Task: estimate the RPBE//rev-vdW-DF2 result for an adlayer of NH2 on Al/Cu-terminated θ-CuAl2(101) (1.41 nm² cell) (remark: not checked against measurements).
Answer: E_f per adsorbate at 0.7 nm⁻² (average, referenced to NH3(g) and H2(g)) -0.57 eV and E_f per adsorbate at 7.1 nm⁻² (average, referenced to NH3(g) and H2(g)) -0.33 eV

Q: What does rev-vdW-DF2 give for an adlayer of NH2 on Al-terminated D023-ZrAl3(110) (1.47 nm² cell) (remark: not checked against measurements; the surface itself rearranges; may be far too high, as forms that rebuild the surface were set aside)?
A: The E_f per adsorbate at 12.2 nm⁻² (average, referenced to NH3(g) and H2(g)) is -0.66 eV, the E_f per adsorbate at 14.3 nm⁻² (average, referenced to NH3(g) and H2(g)) is -0.55 eV and the E_f per adsorbate at 16.3 nm⁻² (average, referenced to NH3(g) and H2(g)) is -0.27 eV.

Task: estimate the rev-vdW-DF2 result for CHC* on Rh(100) (cell cross-section 1.16 nm^2) (remark: a forced packing, past saturation).
Answer: E_f per adsorbate at 10.3 nm⁻² (average, referenced to CH4(g) and H2(g)) 3.00 eV and E_f per adsorbate at 11.2 nm⁻² (average, referenced to CH4(g) and H2(g)) 3.26 eV

Q: What does RPBE//rev-vdW-DF2 give for SiF* on Ir(100) (cell cross-section 1.19 nm^2)?
A: The average formation energy ΔE_form per adsorbed species at 0.8 adsorbates/nm², with gaseous HF, SiH4 and H2 as references is -3.66 eV, the average formation energy ΔE_form per adsorbed species at 5.0 adsorbates/nm², with gaseous HF, SiH4 and H2 as references is -3.71 eV, the average formation energy ΔE_form per adsorbed species at 7.6 adsorbates/nm², with gaseous HF, SiH4 and H2 as references is -3.54 eV, the average formation energy ΔE_form per adsorbed species at 8.4 adsorbates/nm², with gaseous HF, SiH4 and H2 as references is -3.37 eV, the average formation energy ΔE_form per adsorbed species at 10.1 adsorbates/nm², with gaseous HF, SiH4 and H2 as references is -3.08 eV and the average formation energy ΔE_form per adsorbed species at 10.9 adsorbates/nm², with gaseous HF, SiH4 and H2 as references is -2.87 eV.

Task: estimate the optB88-vdW//rev-vdW-DF2 result for an adlayer of dmap on Al-terminated NiAl(100) (1.0 nm² cell, dmap: 1-dimethylamino-2-propoxide) (remark: not checked against measurements).
Answer: mean formation energy per adsorbate at 1.0 per nm², referenced to CH4(g), H2O(g), NH3(g) and H2(g) 1.62 eV, mean formation energy per adsorbate at 2.0 per nm², referenced to CH4(g), H2O(g), NH3(g) and H2(g) 1.78 eV, mean formation energy per adsorbate at 3.0 per nm², referenced to CH4(g), H2O(g), NH3(g) and H2(g) 2.14 eV and mean formation energy per adsorbate at 4.0 per nm², referenced to CH4(g), H2O(g), NH3(g) and H2(g) 2.27 eV

Q: What does r²SCAN+rVV10//rev-vdW-DF2 give for an adlayer of NH2 on Si/Ti-terminated Ti5Si3(0001) (1.44 nm² cell) (remark: not checked against measurements; the surface itself rearranges; run without spin, with rev-vdW-DF2's change with spin added; the program warned about an electronic state)?
A: The E_f per adsorbate at 12.5 nm⁻² (average, referenced to NH3(g) and H2(g)) is -0.42 eV.

Task: estimate the RPBE//rev-vdW-DF2 result for an adlayer of Cp on Al/Cu-terminated η2-CuAl(001) (axes b < c < a) (1.48 nm² cell) (remark: not checked against measurements).
Answer: E_f per adsorbate at 0.7 nm⁻² (average, referenced to CH4(g) and H2(g)) 6.17 eV, E_f per adsorbate at 1.4 nm⁻² (average, referenced to CH4(g) and H2(g)) 6.23 eV, E_f per adsorbate at 2.0 nm⁻² (average, referenced to CH4(g) and H2(g)) 6.30 eV, E_f per adsorbate at 2.7 nm⁻² (average, referenced to CH4(g) and H2(g)) 6.36 eV, E_f per adsorbate at 3.4 nm⁻² (average, referenced to CH4(g) and H2(g)) 6.64 eV and E_f per adsorbate at 4.1 nm⁻² (average, referenced to CH4(g) and H2(g)) 6.87 eV

Q: What does r²SCAN+rVV10//rev-vdW-DF2 give for atomic ruthenium adsorbed as a layer on Al/Ru-terminated RuAl(110) (cell cross-section 1.01 nm^2) (remark: not checked against measurements; lies above a mixture of thinner and denser layers in rev-vdW-DF2; the slab's lower magnetic state isn't used)?
A: The mean formation energy per adsorbate at 9.9 per nm², against Ru(s) is 0.82 eV, the mean formation energy per adsorbate at 11.8 per nm², against Ru(s) is 0.68 eV and the mean formation energy per adsorbate at 13.8 per nm², against Ru(s) is 0.62 eV.

Task: estimate the r²SCAN+rVV10//rev-vdW-DF2 result for an adlayer of atomic N on Al-terminated Ni2Al3(10-11) (1.21 nm² cell) (remark: not checked against measurements; the surface itself rearranges).
Answer: mean energy of formation per adsorbate from N2(g) at 10.8 per nm² -1.58 eV

Task: estimate the RPBE//rev-vdW-DF2 result for an adlayer of MeCp on Si-terminated HfSi(210) (axes b < c < a) (2.14 nm² cell) (remark: not checked against measurements; the surface itself rearranges).
Answer: E_f per adsorbate at 3.7 nm⁻² (average, referenced to CH4(g) and H2(g)) 7.67 eV